DFT results

[HSE06 on r²SCAN geometries] melt-quenched amorphous InGaZnO4 (quench rate 270 K/ps), O atom (bonded to 1 In, 1 Ga and 2 Zn; 3.77 Å from the defect) at an O vacancy holding one H (charge -1; as H on metal; the missing O was bonded to 2 In and 2 Ga; nearest metals Ga at 1.8 Å, Ga at 2.3 Å, In at 2.5 Å, Zn at 3.4 Å and In at 3.5 Å) (remark: such values missed their lab check; a learned potential made the glass; the structure isn't a minimum in HSE06; it may ionize in a larger cell; metals trap two of the electrons, and in HSE06 such forms are almost never as stable as charge +1; includes a lasting rearrangement of the glass; the sign means little, as η is near 1): ¹⁷O quadrupole coupling constant (C_Q) = 2.21 MHz